r²SCAN gives RuCuZn4 [Cmmm] a Drude plasma energy ħΩ_p of 4.66 eV, an rms Fermi velocity ⟨v_F²⟩^(1/2) of 6.22 ×10⁵ m/s, an electrical resistivity times electron MFP of 15.3 ×10⁻¹⁶ Ω m², a lowest free-carrier plasma energy of 3.75 eV, a Drude plasma energy (maximum over directions) of 5.91 eV and a product of resistivity and electron mean free path along the most favourable axis of 10.2 ×10⁻¹⁶ Ω m².

r²SCAN predicts that Pd6Au5In [No. 65] has a Drude plasma energy ħΩ_p of 5.67 eV, an rms Fermi velocity ⟨v_F²⟩^(1/2) of 8.57 ×10⁵ m/s, an electrical resistivity times electron MFP of 13.8 ×10⁻¹⁶ Ω m², a lowest free-carrier plasma energy of 5.40 eV, a Drude plasma energy (maximum over directions) of 5.87 eV and a product of resistivity and electron mean free path along the most favourable axis of 13.1 ×10⁻¹⁶ Ω m².

r²SCAN predicts that LaY2Si6 [No. 191] has a Drude plasma energy ħΩ_p of 5.94 eV, an rms Fermi velocity ⟨v_F²⟩^(1/2) of 6.69 ×10⁵ m/s, an electrical resistivity times electron MFP of 9.94 ×10⁻¹⁶ Ω m², a lowest free-carrier plasma energy of 4.67 eV, a Drude plasma energy (maximum over directions) of 6.49 eV and a product of resistivity and electron mean free path along the most favourable axis of 8.59 ×10⁻¹⁶ Ω m².

r²SCAN predicts that PtZr6N4 [No. 63] has a Drude plasma energy ħΩ_p of 3.25 eV, an rms Fermi velocity ⟨v_F²⟩^(1/2) of 3.90 ×10⁵ m/s, an electrical resistivity times electron MFP of 20.0 ×10⁻¹⁶ Ω m², a lowest free-carrier plasma energy of 2.49 eV, a Drude plasma energy (maximum over directions) of 4.05 eV and a product of resistivity and electron mean free path along the most favourable axis of 13.1 ×10⁻¹⁶ Ω m².

r²SCAN predicts that MoRhPt2 [No. 25] has a Drude plasma energy ħΩ_p of 6.45 eV, an rms Fermi velocity ⟨v_F²⟩^(1/2) of 5.84 ×10⁵ m/s, an electrical resistivity times electron MFP of 7.27 ×10⁻¹⁶ Ω m², a lowest free-carrier plasma energy of 4.73 eV, a Drude plasma energy (maximum over directions) of 8.11 eV and a product of resistivity and electron mean free path along the most favourable axis of 4.80 ×10⁻¹⁶ Ω m².

r²SCAN gives La6RuSn2 [No. 189] a Drude plasma energy ħΩ_p of 2.06 eV, an rms Fermi velocity ⟨v_F²⟩^(1/2) of 2.09 ×10⁵ m/s, an electrical resistivity times electron MFP of 27.7 ×10⁻¹⁶ Ω m², a lowest free-carrier plasma energy of 1.90 eV, a Drude plasma energy (maximum over directions) of 2.35 eV and a product of resistivity and electron mean free path along the most favourable axis of 21.9 ×10⁻¹⁶ Ω m².

r²SCAN predicts that Y2CuAg [No. 225] has a Drude plasma energy ħΩ_p of 4.98 eV, an rms Fermi velocity ⟨v_F²⟩^(1/2) of 6.26 ×10⁵ m/s and an electrical resistivity times electron MFP of 12.7 ×10⁻¹⁶ Ω m².

r²SCAN predicts that TmRuB2 [No. 62] has a Drude plasma energy ħΩ_p of 2.16 eV, an rms Fermi velocity ⟨v_F²⟩^(1/2) of 1.87 ×10⁵ m/s, an electrical resistivity times electron MFP of 21.8 ×10⁻¹⁶ Ω m², a lowest free-carrier plasma energy of 2.02 eV, a Drude plasma energy (maximum over directions) of 2.30 eV and a product of resistivity and electron mean free path along the most favourable axis of 19.5 ×10⁻¹⁶ Ω m².